CaInMnF6 [P312] by GGA-PBEsol => net magnetic moment 0.4 μB/atom